β-ZrF$_{4}$ ($\bar{1}$11) surface, ligand transfer F* + Hhfac → hfac* + HF, which hands hfac to a top Zr atom (originally bonded to 6 F), 1.80 nm² cell
functional: r²SCAN+rVV10
Bader charge of the reacting Zr atom at the transition state: 2.90 e
Bader charge of the reacting F atom at the transition state: -0.73 e
Bader charge of the reacting H atom at the transition state: 0.73 e

reaction MoO2(acac)2(g) + Al(CH3)3(g) → Mo(s) + Al(acac)(CH3)2(g) + 1/2 CH3C(O)CHCCH2(g) + 7/2 HCHO(g), acac: acetylacetonate
functional: RPBE//rev-vdW-DF2
remark: this method missed its lab check, putting depositions too far uphill
electronic reaction energy: 3.59 eV
reaction free energy with each gas at 1 bar (200 °C): 1.07 eV
reaction free energy with each gas at 1 bar (300 °C): 0.60 eV
reaction free energy with each gas at 1 bar (400 °C): 0.15 eV

Ge-Si bond breaking by OH⁻(aq) in SiGe modeled as a Ge(SiH$_{3}$)(OH)$_{2}$-SiH$_{3}$ cluster, 4 further explicit waters, etchant at 1 mol/L, associative path
functional: ωB97M-V/SMD//B3LYP-D4
remark: this method missed its lab check; the change with temperature is unreliable; ωB97M-V's barriers for Ge and SiGe are far above those from measured etch rates
Gibbs energy barrier at 80 °C (largest rise from the reactants or any minimum reached first): 81.6 kJ/mol
log10 of the Eyring rate per bond in s⁻¹ (80 °C, 1 mol/L of etchant): 0.8

thermal ALD MoSi$_{2}$ from MoCl$_{4}$ + SiHCl$_{3}$ + H$_{2}$ (in that order) on Mo/Si-terminated tetragonal MoSi$_{2}$(110), doses: 10 Pa for 2 s then 100 Pa for 10 s then 100 Pa for 10 s, with 5 s purges
functional: a mean-field microkinetic model on optB88-vdW//rev-vdW-DF2 (worse than guessing on published processes)
remark: this model missed its lab check; some by-products' volatility is assumed; a dose's limit may be the assumed depth at some temperatures
lowest temperature of the ALD window (scanned from 50 to 400 °C): 125 °C
highest temperature of the ALD window (scanned from 50 to 400 °C): 400 °C

W interstitial in a-SiO$_{2}$, charge +3, Fermi level at mid-gap, mean over cells' lowest sites
functional: PBEsol on r²SCAN geometries
remark: not checked against measurements; a learned potential made the glass
solution energy (against bulk W): 9.56 eV
solution energy (against a free W atom): 0.42 eV

wurtzite AlN, substitutional hafnium on the aluminum site neighboring substitutional scandium on the aluminum site, charge -1, spin 1, about Cs symmetry, nucleus: Sc with 4 N at 2.09 to 2.15 Å, part of the defect, 2.79 Å from the atom with the most spin
functional: DD-PBE0 on HSE06 geometries
remark: transition-metal guests' couplings missed their lab check; the orbital term is left out, and may be large
isotropic ⁴⁵Sc hyperfine coupling a: 9.60 MHz
axial ⁴⁵Sc hyperfine coupling b (A∥ = a + 2b): 8.49 MHz

net deposition reaction 5 Ti(C$_{6}$H$_{6}$)$_{2}$(gas) + 2 Si$_{2}$Cl$_{6}$(gas) + 6 H$_{2}$(gas) = Ti$_{5}$Si$_{4}$(solid) + 10 C$_{6}$H$_{6}$(gas) + 12 HCl(gas)
functional: CCSD(T) with measured sublimation enthalpies and rev-vdW-DF2's formation energy of the solid
reaction enthalpy at 298 K: 1.90 eV

Ir(hfac)(CO) adsorbed on Ir(100), hfac: hexafluoroacetylacetonate
functional: rev-vdW-DF2
remark: a bond is so stretched that an adsorbate may be little more than its pieces
shortest bond from adsorbate Ir to surface Ir: 2.59 Å
shortest bond from adsorbate O to surface Ir: 2.01 Å
shortest bond from adsorbate C to surface Ir: 2.13 Å
Ir-C bond length within the adsorbate: 1.85 Å
longest C-O bond length within the adsorbate: 1.38 Å
longest C-C bond length within the adsorbate: 1.54 Å

In-Ga-O in the amorphous phase (In:Ga at. ratio 2:1), H atom (of a hydroxyl; nearest O at 0.985 and 1.84 Å; its O has In at 2.13 Å (which has 6 O), In at 2.16 Å (6 O)) at interstitial H (charge +1; as a hydroxyl; nearest metals In at 2.5 Å, In at 2.6 Å, In at 2.7 Å, In at 2.7 Å and Ga at 3.2 Å)
functional: HSE06 on r²SCAN geometries
remark: such values missed their lab check, which had only other elements; a learned potential made the glass
quadrupole coupling C_Q of ²H: 0.234 MHz
field-gradient asymmetry η: 0.05

α-quartz SiO$_{2}$, substitutional iridium on the silicon site, charge -2, spin 1/2, about C1 symmetry, nucleus: Si with 4 O at 1.58 to 1.64 Å, 3.04 Å from the atom with the most spin
functional: PBEsol on HSE06 geometries
net spin on the atom (in its Voronoi cell): 0.004 electrons

gaseous MoCl5(hmds), name: (bis(trimethylsilyl)amido)pentachloromolybdenum
functional: PBE0-D3(BJ)//ωB97X-D3(BJ)
remark: not checked against measurements; an electronic state is unsure
vertical ionization energy: 9.17 eV

H interstitial in amorphous Sn-Zn-O (Sn:Zn = 1:1), charge +1, as a hydroxyl whose O is bonded to Sn at 2.03 Å, Zn at 2.07 Å, Zn at 2.19 Å, with the next O 1.58 Å from H
functional: r2SCAN meta-GGA
remark: a learned potential made the glass; this method's wavenumbers just missed their lab check
harmonic O-H stretch wavenumber: 2735 cm-1
O-H bond length: 1.018 Å
Bader charge of H: 0.63 e

diamond cubic Si in Fd-3m, interstitial Ru, net spin 1 μB at charge +1 and 2 μB at charge 0
functional: HISS
remark: such values missed their lab check
relaxation energy (charge +1, from the geometry of charge 0): 0.04 eV
Huang Rhys factor (charge +1, from the geometry of charge 0): 1.6
effective phonon energy (charge +1, along the +1/0 configuration coordinate): 23 meV
relaxation energy (charge 0, from the geometry of charge +1): 0.04 eV
Huang Rhys factor (charge 0, from the geometry of charge +1): 1.6
effective phonon energy (charge 0, along the +1/0 configuration coordinate): 23 meV

reactant complex for gas-phase oxidative addition of N$_{2}$H$_{4}$ to IrH(PF$_{3}$)$_{3}$ to give IrH(NH$_{2}$)$_{2}$(PF$_{3}$)$_{3}$, singlet
functional: PBE0-D3(BJ)//ωB97X-D3(BJ)
remark: not checked against measurements; strong spin-orbit coupling is left out
enthalpy at 298 K relative to the separated reactants: -87.7 kJ/mol

monoclinic ZrO$_{2}$, substitutional strontium on the zirconium site, net spin 1 μB at charge +1 and 0 μB at charge 0
functional: HISS
remark: the same atoms are lower as another defect
mass-weighted displacement ΔQ between the charge states (+1/0): 3.08 amu^½ Å
largest displacement of an atom between the charge states (+1/0): 0.24 Å

Me-amd adsorbed on Al/Ru-terminated RuAl(110), Me-amd: N,N'-dimethylacetamidinate
functional: rev-vdW-DF2
shortest bond from adsorbate N to surface Ru: 2.08 Å
longest C-N bond length within the adsorbate: 1.47 Å
C-C bond length within the adsorbate: 1.51 Å